Calculated properties

## hydrogen-passivated Si₀.₅Ge₀.₅(100)-2×1 surface with a single H bonded to every dimer atom, etch step (*Si)2(*SiH)Ge(OH) + H2O(g) + H2O(g) → (*Si)2Ge(OH)2 + *SiH2 + H2O(g) (H2O breaking the Ge-Si dimer bond, with a second H2O as the proton's relay), at the germanium atom that originally has one 1.81 Å Ge-O bond and 2.40, 2.41 and 2.46 Å Ge-Si bonds, losing the 2.46 Å bond, 1.22 nm² per cell
r2SCAN+rVV10 results
remark: one random arrangement of the alloy; the saddle may be that of another motion; so low a frequency is only rough
transition-state imaginary frequency ν‡ (lower limit): 80 cm-1